Crystal  Space group  System  Functional  Remark  Ionisation energy [eV]
magnesium telluride (MgTe)  F-43m  (110) surface plane, MgTe-terminated, with MgTe beneath, from the bulk band edges  r2SCAN+rVV10  -  6.13
ordered Sr<sub>0.75</sub>Ca<sub>0.25</sub>SnO<sub>3</sub>  Pm  (010) surface plane, SrCaO<sub>2</sub>-terminated, with O beneath, from the bulk band edges  DFT (r2SCAN)  -  4.79
CdGa4P4S  R3m  (01-120) surface, ending in CdGa4P4 over S, from the bulk band edges  DFT (r2SCAN)  -  5.50
UFe4P12  Im-3  (310) surface, ending in P over 2 Fe, from the bulk band edges  DFT (r2SCAN)  -  4.95
Cs3SmP2S8  P21/c  (100) surface, ending in Cs over S, from the bulk band edges  hybrid DFT (HSE06)  4f levels left out  4.94
YAg(CO<sub>3</sub>)<sub>2</sub>  C2/c  (001) surface plane, O-terminated, with O and CO beneath, from the bulk band edges  hybrid DFT (HSE06)  -  8.03
K<sub>2</sub>Co(HPO<sub>3</sub>)<sub>2</sub>·2H<sub>2</sub>O  C2/m  (001) surface plane, H-terminated, with O beneath, from the bulk band edges  r2SCAN+U  -  5.49
YBi<sub>15</sub>O<sub>24</sub>  Pm  (011) surface plane, terminated by 2 O, with O and 2 O beneath, from the bulk band edges  DFT (r2SCAN)  -  5.70
La<sub>2</sub>Ni<sub>2</sub>O<sub>5</sub>  C2/c  (001) surface plane, terminated by a half-occupied layer of O, with a half-occupied layer of O and 2 Ni beneath, from the bulk band edges  r2SCAN+U  -  5.08
Cu<sub>2</sub>CdSnTe<sub>3</sub>S  Cm  (11-1) surface plane, Te-terminated, with Sn beneath, from the bulk band edges  r2SCAN+rVV10  -  4.80
Sr<sub>3</sub>NiScO<sub>6</sub>  C2/c  (001) surface plane, terminated by a half-occupied layer of Ni, with O beneath, from the bulk band edges  r2SCAN+U  -  4.82
skutterudite CeRu₄P₁₂  -  (211) face, P-terminated, with P, P, P and Ru₂P₂ beneath, from the bulk band edges  DFT (r2SCAN)  -  5.45
RhAsS  Pca21  (001) surface, ending in S over Rh, from the bulk band edges  hybrid DFT (HSE06)  -  5.74
KCdZn<sub>2</sub>(BO<sub>3</sub>)<sub>2</sub>F  P-31c  (0001) surface plane, KF-terminated, with Zn beneath, from the bulk band edges  hybrid DFT (HSE06)  -  5.90
Ti2Pt2GaSb  I-42d  (001) surface, ending in Ti2GaSb over 2 Pt, from the bulk band edges  hybrid DFT (HSE06)  -  4.65
Cd<sub>3</sub>Te<sub>2</sub>Se  Cc  (010) surface plane, Cd<sub>2</sub>TeSe-terminated, with Cd<sub>2</sub>TeSe beneath, from the bulk band edges  r2SCAN+rVV10  -  5.65
vacancy-ordered double perovskite cesium hexachlorostannate(IV)  Fm-3m  (111) surface plane, CsCl<sub>3</sub>-terminated, with Sn beneath, from the bulk band edges  hybrid DFT (HSE06)  -  7.68
Ca2BN2H  Pnma  (210) surface, ending in N over H, from the bulk band edges  hybrid DFT (HSE06)  -  5.09
VIrGe  F-43m  (311) surface plane, V-terminated, with Ge beneath, from the bulk band edges  DFT (r2SCAN)  -  4.70
rubidium indium pyrophosphate (RbInP<sub>2</sub>O<sub>7</sub>)  P2<sub>1</sub>/c  (110) surface plane, O-terminated, with a half-occupied layer of Rb<sub>2</sub>O<sub>2</sub> and Rb beneath, from the bulk band edges  DFT (r2SCAN)  -  7.00
ordered CdTe<sub>0.75</sub>S<sub>0.25</sub>  Pmn2<sub>1</sub>  (110) surface plane, CdS-terminated, with CdTe beneath, from the bulk band edges  r2SCAN+rVV10  -  5.58
SrMnAsF  P4/nmm  (114) surface, ending in As over Sr, from the bulk band edges  hybrid DFT (HSE06)  -  3.99
RbGd<sub>2</sub>CuSe<sub>4</sub>  Cmcm  (011) surface plane, Cu-terminated, with Se and Se beneath, from the bulk band edges  r2SCAN+rVV10  -  5.05
CdZn<sub>2</sub>Se<sub>3</sub>  Cc  (33-1) surface plane, CdZn<sub>2</sub>Se<sub>3</sub>-terminated, with CdZn<sub>2</sub>Se<sub>3</sub> beneath, from the bulk band edges  r2SCAN+rVV10  -  5.92